Q: What does DD-PBE0 on HSE06 geometries give for Hf on Al's site in alpha-Al2O3 [R-3c] (charge 0, spin 1/2, about C3 symmetry, nucleus: Al with 6 O at 1.82 to 1.99 Å, 2.91 Å from the atom with the most spin, mean of 3 alike) (remark: the isotropic part lacks core polarization)?
A: The isotropic ²⁷Al hyperfine coupling a is 9.65 MHz and the axial ²⁷Al hyperfine coupling b (A∥ = a + 2b) is 0.49 MHz.

Q: What does PBEsol on HSE06 geometries give for interstitial N in AlN (charge 0, spin 1/2, about Cs symmetry, nucleus: Al with 4 N at 1.87 to 1.90 Å, 4.44 Å from the atom with the most spin, mean of 2 alike) (remark: the isotropic part lacks core polarization)?
A: The isotropic ²⁷Al hyperfine coupling a is 5.30 MHz and the axial ²⁷Al hyperfine coupling b (A∥ = a + 2b) is 0.76 MHz.